Simulation summary

According to HSE06, CsPbBiCl$_{6}$ (space group P312) has a theoretical smallest direct gap of 4.455 eV.

According to PBEsol, WRh2Al (space group P4/mmm) has a formation energy of -0.63 eV/atom.